First-principles data

tetragonal Mg6LaSc (P4/mmm) by TPSS => formation energy -0.07 eV per atom
orthorhombic TiNb5 (Cmmm) by SevenNet-l3i5 (machine-learned potential) (remark: doubtful: it relaxed to a cell whose proportions differ from the given one's by over 8%) => formation energy 0.01 eV per atom